Simulation summary

With HSE06, we obtain for CdZn2HgSe3Te (Cm) a volume of 27.6 Å³/atom.

Calculations on VPd (Pmma) (+0.75% uniaxial strain along [100]) with optPBE-vdW yield a volume of 14.4 Å³/atom.

Calculations on SrMgGa3 (I-4m2) with r2SCAN yield a lowest optical phonon at the zone centre (negative if imaginary) of 91.86 cm⁻¹.

With DD-r2SCANH, we obtain for GaBr₂I (P1̄, no. 2) (at a pressure of 8 GPa) a computed band gap of 3.67 eV.

Calculations on HfSnPt2Se8 (P2/m) (+1.2% uniaxial strain along [100]) with MACE-MPA-0+D3(BJ) (machine-learned potential) (remark: without LO-TO splitting) yield a top optical phonon of 223 cm-1.

Calculations on Na₂Li₂CaP₂ (R3̄m, no. 166) (-0.8% [11̄00] uniaxial strain) with r2SCAN yield a volume of 19.4 Å³/atom.

With PBEsol, we obtain for Zn8Te7S (P3m1) (remark: doubtful) a mean electronic relative permittivity of 8.580, a mean lattice thermal conductivity at 300 K of 8.447 W/(m K), a lattice thermal conductivity across the c axis at 300 K of 8.311 W/(m K), a lattice thermal conductivity along the c axis at 300 K of 8.718 W/(m K), a mean lattice thermal conductivity at 300 K with a single isotope of each element of 8.693 W/(m K) and a long-wavelength refractive index (mean over directions) of 2.929.

Calculations on NiGa2Se4 (P-42m) with HSE06 (remark: doubtful) yield a computed band gap of 1.22 eV.

With r2SCAN, we obtain for Al₂PSb (Pmc2₁, no. 26) (under biaxial strain of +0.5% in the (001) plane) (remark: without LO-TO splitting) a top optical phonon of 418 cm-1.

Calculations on TiSi2C3 (P63mc) (+2% uniaxial strain along [0001]) with r2SCAN yield a lattice constant a of 3.135 Å, a lattice constant c of 16.07 Å, a density of 3.401 g/cm³, a mean distance to the nearest neighbour of 1.923 Å, a shortest distance from C to its first shell of neighbours of 1.907 Å and a longest distance from C to its first shell of neighbours of 2.124 Å.

Calculations on BaMgBiH (P4/nmm, no. 129) with PBEsol yield an elastic constant C13 of 23.03 GPa, an elastic constant C33 of 34.74 GPa, an elastic constant C44 of 30.88 GPa, a Poisson's ratio (Hill average) of 0.213, a longitudinal speed of sound in a polycrystal of 3.254 km/s and a transverse speed of sound in a polycrystal of 1.964 km/s.

With LDA, we obtain for GeSi₅C₂ (Pmm2, no. 25) a density of states within about 0.2 eV of the Fermi level of 0.117 states/eV per atom.

With MACE-MPA-0 (machine-learned potential), we obtain for CaZrTi₂O₇ (C2, no. 5) a shear modulus (Hill average) of 40.12 GPa, a Young's modulus (Hill average) of 108.3 GPa, a Poisson's ratio (Hill average) of 0.350, a longitudinal speed of sound in a polycrystal of 7.041 km/s, a transverse speed of sound in a polycrystal of 3.381 km/s and an elastic Debye temperature of 463.2 K.

Calculations on KNaPb₂Br₆ (R3, no. 146) (+1.6% [11̄00] uniaxial strain) with r2SCAN yield a static permittivity of 18.9.

Calculations on Pt₃In (P6₃/mmc, no. 194) with HSE06 yield a computed band gap of 0.00 eV. Experiment gives Pt3In (Cu3Au type, Pm-3m) a band gap of 0 eV (a metal, no gap).

Calculations on LiTiCu₄ (F4̄3m, no. 216) with PBEsol yield a density of states within about 0.2 eV of the Fermi level of 0.759 states/eV per atom, a shear modulus (Hill average) of 55.56 GPa, a Young's modulus (Hill average) of 145.1 GPa, an elastic constant C11 of 178.0 GPa, an elastic constant C12 of 97.29 GPa and an elastic constant C44 of 68.85 GPa.

Calculations on LaRu₂B₂ (I4/mmm, no. 139) with PET-OMAD-S (machine-learned potential) (remark: doubtful: the cell is unstable against strain in DFT) yield an elastic constant C44 of 22.56 GPa and a Poisson's ratio (Hill average) of 0.316.

Calculations on Y₆WO₁₂ (R3̄, no. 148) (-2.4% [0001] uniaxial strain) with HSE06 yield a lowest optical phonon at the zone centre (negative if imaginary) of 111.1 cm⁻¹.

Calculations on SrPbCd₂O₂S₂ (P3m1, no. 156) with rVV10 (remark: doubtful) yield a hole mass (harmonic mean over directions) of 3.485 m_e.

With PBEsol, we obtain for CaNi₄S₆O₂ (R3̄m, no. 166) a bulk modulus of 54 GPa.

With rigid-ion Morse (force field), we obtain for CaZrGeO₅ (C2/c, no. 15) (under biaxial strain of +1.6% in the (001) plane) a volume of 13.9 Å³/atom.

With PBEsol, we obtain for Ca₄PdPtAu₂P₄ (Imm2, no. 44) an energy of formation of -1.02 eV/atom.

Calculations on Cs₂PoI₆ (I4/m, no. 87) (under biaxial strain of +4.5% in the (001) plane) with r2SCAN yield a mean electronic relative permittivity of 4.310, a long-wavelength refractive index (mean over directions) of 2.076 and a birefringence (extraordinary less ordinary index) of 0.015.

With PET-OMat-S (machine-learned potential), we obtain for Y2HfN (Immm) a lowest optical phonon at the zone centre (negative if imaginary) of 122.6 cm⁻¹.